First-principles data

Crystal  System  Functional  Remark  Result
elementary step CCHCHCCHC* → CCHCHC* + CHC* on Rh(111) at an O precoverage of 6.0 nm⁻²  supercell area of 1.01 nm²  harmonic transition-state theory on optB88-vdW//rev-vdW-DF2  the same calculation in rev-vdW-DF2 missed its lab check on clean surfaces' barriers  log10 of the forward rate constant in s⁻¹ (200 °C) -5.9; log10 of the forward rate constant in s⁻¹ (300 °C) -2.5; log10 of the forward rate constant in s⁻¹ (400 °C) -0.1; log10 of the backward rate constant in s⁻¹ (300 °C, per site at unit coverages) 5.3
the reaction Zn(Me-amd)* → Zn* + Me-amd* on Ru(0001)  Me-amd: N,N'-dimethylacetamidinate  harmonic transition-state theory on optB88-vdW//rev-vdW-DF2  the same calculation in rev-vdW-DF2 missed its lab check on barriers  log10 of the forward rate constant in s⁻¹ (200 °C) 12.3; log10 of the forward rate constant in s⁻¹ (300 °C) 12.3; log10 of the forward rate constant in s⁻¹ (400 °C) 12.3; log10 of the backward rate constant in s⁻¹ (300 °C, per site at unit coverages) 8.5
CCCHCCHO* → CCCHCCO* + H* on Cu(111)  -  harmonic transition-state theory on RPBE//rev-vdW-DF2  -  log10 of the forward rate constant in s⁻¹ (200 °C) 3.9; log10 of the forward rate constant in s⁻¹ (300 °C) 5.6; log10 of the forward rate constant in s⁻¹ (400 °C) 6.8; log10 of the backward rate constant in s⁻¹ (300 °C, per site at unit coverages) 6.9
reaction Mo((CH3)3CN)2(N(CH3)2)2* → Mo(CH3C(CH2)(CH3)N)((CH3)3CN)(N(CH3)2)2* + H* on Mo(110) precovered with 9.1 O per nm²  supercell area of 1.75 nm²  harmonic transition-state theory on RPBE//rev-vdW-DF2  the layer rearranges into a higher form than its reference, and a lower one may exist; may be too fast, as any rise to the separated fragments isn't counted; the reactant is unbound in this method, so this means little  log10 of the forward rate constant in s⁻¹ (200 °C) -1.4; log10 of the forward rate constant in s⁻¹ (300 °C) 1.1; log10 of the forward rate constant in s⁻¹ (400 °C) 2.9
decomposition of the AlCl adsorbate to Al and Cl adatoms on nickel (111)  -  harmonic transition-state theory on rev-vdW-DF2  this method missed its lab check on barriers  log10 of the forward rate constant in s⁻¹ (200 °C) 3.5; log10 of the forward rate constant in s⁻¹ (300 °C) 5.1; log10 of the forward rate constant in s⁻¹ (400 °C) 6.2; log10 of the backward rate constant in s⁻¹ (300 °C, per site at unit coverages) 10.4; log10 of the reaction probability per collision from the gas (300 °C) 0.0
reaction Mo(N(CH3)2)2(NH2)* → Mo(N(CH3)2)(NH2)* + N(CH3)2* on Mo/N-terminated β-Mo2N(001)  -  harmonic transition-state theory on r²SCAN+rVV10//rev-vdW-DF2  the same calculation in rev-vdW-DF2 missed its lab check on barriers  log10 of the forward rate constant in s⁻¹ (200 °C) 7.3; log10 of the forward rate constant in s⁻¹ (300 °C) 7.9; log10 of the forward rate constant in s⁻¹ (400 °C) 8.4; log10 of the backward rate constant in s⁻¹ (300 °C, per site at unit coverages) 7.4
surface reaction CHCHC_ads → CHC_ads + CH_ads on Mo3Si(110), Si termination  -  harmonic transition-state theory on r²SCAN+rVV10//rev-vdW-DF2  the same calculation in rev-vdW-DF2 missed its lab check on barriers  log10 of the forward rate constant in s⁻¹ (200 °C) -5.2; log10 of the forward rate constant in s⁻¹ (300 °C) -1.9; log10 of the forward rate constant in s⁻¹ (400 °C) 0.4; log10 of the backward rate constant in s⁻¹ (300 °C, per site at unit coverages) 5.8
IrF2* → IrF* + F* on Ir(211)  -  harmonic transition-state theory on optB88-vdW//rev-vdW-DF2  the same calculation in rev-vdW-DF2 missed its lab check on barriers; no saddle was found on the path  log10 of the forward rate constant in s⁻¹ (200 °C) 12.9; log10 of the forward rate constant in s⁻¹ (300 °C) 13.1; log10 of the forward rate constant in s⁻¹ (400 °C) 13.1; log10 of the backward rate constant in s⁻¹ (300 °C, per site at unit coverages) 5.8
the reaction CHCCH* → CHCC* + H* on Co/Si-terminated CoSi2(110)  -  harmonic transition-state theory on RPBE//rev-vdW-DF2  -  log10 of the forward rate constant in s⁻¹ (200 °C) 4.2; log10 of the forward rate constant in s⁻¹ (300 °C) 5.8; log10 of the forward rate constant in s⁻¹ (400 °C) 7.0; log10 of the backward rate constant in s⁻¹ (300 °C, per site at unit coverages) 7.5
hydrogen loss from the Cp ligand on Ni/Si-terminated NiSi(111) (C₅H₅* → cyclo[CCHCHCHCH]* + H*)  -  harmonic transition-state theory on r²SCAN+rVV10//rev-vdW-DF2  the same calculation in rev-vdW-DF2 missed its lab check on barriers  log10 of the forward rate constant in s⁻¹ (200 °C) -3.0; log10 of the forward rate constant in s⁻¹ (300 °C) -0.1; log10 of the forward rate constant in s⁻¹ (400 °C) 1.9; log10 of the backward rate constant in s⁻¹ (300 °C, per site at unit coverages) 0.9
the reaction H2* + Cl* → HCl* + H* on Si/Ti-terminated C54-TiSi2(131) (axes a < b < c)  -  harmonic transition-state theory on RPBE//rev-vdW-DF2  freeing the products takes more than this barrier; a reactant or product has no intact minimum  log10 of the forward rate constant in s⁻¹ (200 °C, per site at unit coverages) -4.4; log10 of the forward rate constant in s⁻¹ (300 °C, per site at unit coverages) -1.7; log10 of the forward rate constant in s⁻¹ (400 °C, per site at unit coverages) 0.3
reaction cyclo[CH2CH2CH2CH2CH2]* → cyclo[CH2CH2CH2CH2CH]* + H* on Si-terminated NbSi2(10-12)  -  harmonic transition-state theory on RPBE//rev-vdW-DF2  the reactant is unbound in this method, so this means little  log10 of the forward rate constant in s⁻¹ (200 °C) -3.4; log10 of the forward rate constant in s⁻¹ (300 °C) -0.8; log10 of the forward rate constant in s⁻¹ (400 °C) 1.0
elementary step CH3CH2CH3* → CH3CH2CH2* + H* at the Al/Ni-terminated (110) surface of NiAl  -  harmonic transition-state theory on rev-vdW-DF2  this method missed its lab check on barriers  log10 of the forward rate constant in s⁻¹ (200 °C) -1.0; log10 of the forward rate constant in s⁻¹ (300 °C) 1.2; log10 of the forward rate constant in s⁻¹ (400 °C) 2.8; log10 of the backward rate constant in s⁻¹ (300 °C, per site at unit coverages) 7.3; log10 of the reaction probability per collision from the gas (300 °C) -11.5
surface reaction AlH2(CH3O)_ads → AlH2_ads + CH3O_ads on Al3Ta(110), Al termination  -  harmonic transition-state theory on RPBE//rev-vdW-DF2  -  log10 of the forward rate constant in s⁻¹ (200 °C) 6.5; log10 of the forward rate constant in s⁻¹ (300 °C) 7.8; log10 of the forward rate constant in s⁻¹ (400 °C) 8.7; log10 of the reaction probability per collision from the gas (300 °C) 0.0
MoSi2(10-11) surface reaction SiI2N(CH3)2* → SiIN(CH3)2* + I* (hexagonal crystal structure, Si-terminated slab)  -  harmonic transition-state theory on RPBE//rev-vdW-DF2  -  log10 of the forward rate constant in s⁻¹ (200 °C) 12.3; log10 of the forward rate constant in s⁻¹ (300 °C) 12.3; log10 of the forward rate constant in s⁻¹ (400 °C) 12.4
conversion of RhF6* + SiH3* to RhF5* + SiH3F* on the Si-terminated (011) slab of RhSi in the MnP structure (unit cell with b < a < c)  -  harmonic transition-state theory on r²SCAN+rVV10//rev-vdW-DF2  the same calculation in rev-vdW-DF2 missed its lab check on barriers; only an estimate, as no saddle converged  log10 of the forward rate constant in s⁻¹ (200 °C, per site at unit coverages) 5.2; log10 of the forward rate constant in s⁻¹ (300 °C, per site at unit coverages) 6.5; log10 of the forward rate constant in s⁻¹ (400 °C, per site at unit coverages) 7.4; log10 of the backward rate constant in s⁻¹ (300 °C, per site at unit coverages) -11.0
AlH2I(ads) → AlHI(ads) + H(ads) on Al-terminated γ-TiAl(110)  -  harmonic transition-state theory on r²SCAN+rVV10//rev-vdW-DF2  the same calculation in rev-vdW-DF2 missed its lab check on barriers; a bond is so stretched that an adsorbate may be little more than its pieces; the slab's lower magnetic state isn't used  log10 of the forward rate constant in s⁻¹ (200 °C) 11.6; log10 of the forward rate constant in s⁻¹ (300 °C) 11.8; log10 of the forward rate constant in s⁻¹ (400 °C) 12.0
SiH2Br2_ads → SiHBr2_ads + H_ads on silicon-terminated tetragonal WSi2(112)  -  harmonic transition-state theory on RPBE//rev-vdW-DF2  the reactant is unbound in this method, so this means little  log10 of the forward rate constant in s⁻¹ (200 °C) 5.6; log10 of the forward rate constant in s⁻¹ (300 °C) 6.8; log10 of the forward rate constant in s⁻¹ (400 °C) 7.6
the reaction SiH3N(C(CH3)(NCH3))(CH3)* → Me-amd* + SiH3* on Co/Si-terminated CoSi(100)  Me-amd: N,N'-dimethylacetamidinate  harmonic transition-state theory on RPBE//rev-vdW-DF2  it probably has a faster way to split; only an estimate, as no saddle converged  log10 of the forward rate constant in s⁻¹ (200 °C) 10.7; log10 of the forward rate constant in s⁻¹ (300 °C) 11.1; log10 of the forward rate constant in s⁻¹ (400 °C) 11.3; log10 of the backward rate constant in s⁻¹ (300 °C, per site at unit coverages) 5.4; log10 of the reaction probability per collision from the gas (300 °C) -0.9
the reaction Ta(N(CH3)2)* + H* → Ta* + HN(CH3)2* on N-terminated ε-TaN(10-11)  -  harmonic transition-state theory on r²SCAN+rVV10//rev-vdW-DF2  the same calculation in rev-vdW-DF2 missed its lab check on barriers; the saddle is only one stage's, and another may be higher; DFT didn't follow the whole path  log10 of the forward rate constant in s⁻¹ (200 °C, per site at unit coverages) -15.4; log10 of the forward rate constant in s⁻¹ (300 °C, per site at unit coverages) -10.6; log10 of the forward rate constant in s⁻¹ (400 °C, per site at unit coverages) -7.3; log10 of the backward rate constant in s⁻¹ (300 °C, per site at unit coverages) 3.4
dissociation of adsorbed Al(CH3)Cl into Al(CH3)* and Cl* on Al-terminated Al3Ti(110)  -  harmonic transition-state theory on optB88-vdW//rev-vdW-DF2  the same calculation in rev-vdW-DF2 missed its lab check on barriers  log10 of the forward rate constant in s⁻¹ (200 °C) 10.3; log10 of the forward rate constant in s⁻¹ (300 °C) 10.8; log10 of the forward rate constant in s⁻¹ (400 °C) 11.1; log10 of the backward rate constant in s⁻¹ (300 °C, per site at unit coverages) 12.5
the reaction AlH(CH2CHCH2)* → Al(CH2CHCH2)* + H* on Al/Ir-terminated IrAl(110)  -  harmonic transition-state theory on optB88-vdW//rev-vdW-DF2  the same calculation in rev-vdW-DF2 missed its lab check on barriers  log10 of the forward rate constant in s⁻¹ (200 °C) 11.5; log10 of the forward rate constant in s⁻¹ (300 °C) 11.7; log10 of the forward rate constant in s⁻¹ (400 °C) 11.9; log10 of the backward rate constant in s⁻¹ (300 °C, per site at unit coverages) 9.8
reaction Sc(acac)3* → Sc(acac)2* + acac* on Al/Sc-terminated Al3Sc(111)  acac: acetylacetonate  harmonic transition-state theory on r²SCAN+rVV10//rev-vdW-DF2  the same calculation in rev-vdW-DF2 missed its lab check on barriers; DFT didn't follow the whole path  log10 of the forward rate constant in s⁻¹ (200 °C) 5.3; log10 of the forward rate constant in s⁻¹ (300 °C) 6.7; log10 of the forward rate constant in s⁻¹ (400 °C) 7.6; log10 of the backward rate constant in s⁻¹ (300 °C, per site at unit coverages) 7.2; log10 of the reaction probability per collision from the gas (300 °C) 0.0
loss of I from the adsorbed amidinate complex Al(Me-amd)I to form Al(Me-amd)* + I* on CoAl(110) with a mixed Al–Co top layer  Me-amd: N,N'-dimethylacetamidinate  harmonic transition-state theory on optB88-vdW//rev-vdW-DF2  the same calculation in rev-vdW-DF2 missed its lab check on barriers; a bond is so stretched that an adsorbate may be little more than its pieces  log10 of the forward rate constant in s⁻¹ (200 °C) 10.7; log10 of the forward rate constant in s⁻¹ (300 °C) 11.0; log10 of the forward rate constant in s⁻¹ (400 °C) 11.2